* CuFeSe2 in No. 111: r2SCAN+D3 (remark: D3 may have made this false) site-resolved spin magnetic moment of Fe 3.25 μB
* B20 FeSi: rev-vdW-DF2 site-resolved spin magnetic moment of Fe 0.00 μB